In on the Ge site (In_Ge) (site 4 of 5) in Ge5C [P-3m1, #164] (1-in-40 replacement) was studied in r²SCAN, where its length of lattice vector a equals 3.783 Å, its c lattice constant equals 18.78 Å and its per-atom volume change ΔV/V0 equals 1.137 %.
Within r²SCAN, Sb substituting for Ge (4-fold site) in Ti4Pt3NiGe4 [P-4m2] (1 in 16) is found to have a length of lattice vector a of 4.145 Å, a c lattice constant of 11.90 Å, an average distance from the dopant site to its 4 nearest neighbors of 2.629 Å and a per-atom volume change ΔV/V0 of 0.907 %.
As on the Si site (As_Si) in Ag2ZnSiO4 [Pc, #7] (1-in-4 replacement) was studied in r²SCAN, where its length of lattice vector a equals 5.497 Å, its b-axis length equals 5.505 Å, its c lattice constant equals 8.862 Å, its average distance from the dopant site to its 4 nearest neighbors equals 1.705 Å and its per-atom volume change ΔV/V0 equals 2.580 %.
Al2Se3 [I41md] was studied in r²SCAN, where its length of lattice vector a equals 7.095 Å and its c lattice constant equals 11.07 Å.
Si substituting for O in AgNCO [Cmcm] (12.5% Si) was studied in r2SCAN+rVV10, where its length of lattice vector a equals 3.751 Å, its b-axis length equals 10.87 Å, its c lattice constant equals 5.797 Å, its average distance from the dopant site to its nearest neighbor equals 1.735 Å and its per-atom volume change ΔV/V0 equals 3.264 %.
Within r²SCAN, FeZn2 [I4/mmm, #139] is found to have a length of lattice vector a of 2.593 Å, a c lattice constant of 11.65 Å, a mass density of 7.905 g/cc, a mean nearest-neighbour distance of 2.593 Å and a smallest interatomic separation of 2.593 Å.
Mg on the Ag site (Mg_Ag) in AgGaTe2 [P-4m2, #115] (1-in-8 replacement) was studied in r²SCAN, where its length of lattice vector a equals 4.383 Å, its c lattice constant equals 6.479 Å, its average distance from the dopant site to its 4 nearest neighbors equals 2.789 Å and its per-atom volume change ΔV/V0 equals 1.325 %.
Within GGA-PBEsol, YAgS2 [P212121] is found to have a length of lattice vector a of 4.064 Å, a b-axis length of 6.399 Å and a c lattice constant of 13.05 Å.
TiNiP [Pnma, #62] was studied in r²SCAN, where its length of lattice vector a equals 6.040 Å, its b-axis length equals 3.554 Å, its c lattice constant equals 6.880 Å, its mass density equals 6.186 g/cc, its mean nearest-neighbour distance equals 2.340 Å and its smallest interatomic separation equals 2.246 Å.
Within r²SCAN, Zn on the Sn site (Zn_Sn) (6-fold site) in LaRuSn3 [I4mm, #107] (1-in-15 replacement) is found to have a length of lattice vector a of 4.732 Å, a c lattice constant of 11.11 Å, an average distance from the dopant site to its 2 nearest neighbors of 2.511 Å and a per-atom volume change ΔV/V0 of -1.121 %.
PtNi5Al6 [P4/mmm, #123] was studied in r²SCAN, where its length of lattice vector a equals 2.876 Å and its c lattice constant equals 17.67 Å.
Au on the Al site (Au_Al) (next to 6 Al and 6 Co) in Co2Al5 [P63/mmc, #194] (1-in-20 replacement) was studied in r²SCAN, where its length of lattice vector a equals 7.645 Å, its c lattice constant equals 7.571 Å, its average distance from the dopant site to its 12 nearest neighbors equals 2.610 Å and its per-atom volume change ΔV/V0 equals 1.547 %.
ordered Ga0.875Al0.125As [Cmm2, #35] was studied in r²SCAN, where its length of lattice vector a equals 8.014 Å, its b-axis length equals 16.04 Å and its c lattice constant equals 5.666 Å.
ordered WVS2.5Se1.5 [P3m1, #156] was studied in r2SCAN+D3(BJ), where its length of lattice vector a equals 3.220 Å and its c lattice constant equals 24.94 Å.
Within r²SCAN, TiNbCN [P4mm, #99] is found to have a length of lattice vector a of 3.097 Å and a c lattice constant of 8.734 Å.
Within r²SCAN, Ti on the Mn site (Ti_Mn) in MnPO4 [Pnma, #62] (Ti doping level: 25%) (remark: not the ground state) is found to have a length of lattice vector a of 9.794 Å, a b-axis length of 5.935 Å, a c lattice constant of 4.867 Å, an average distance from the dopant site to its 4 nearest neighbors of 1.943 Å and a per-atom volume change ΔV/V0 of 2.078 %.